{"compound": "HfMoAl", "space_group": "Amm2", "method": "r²SCAN, for the best-conducting or the mean polarisation", "remark": "above a zero of ε1 at 1.51 eV that is too damped to count", "first plasmon energy Ep (best-conducting or mean polarisation) [eV]": 20.37}
{"compound": "hexagonal ZrP", "space_group": "P63/mmc", "system": "(10-12) surface", "method": "r2SCAN", "work function φ [eV]": 3.2}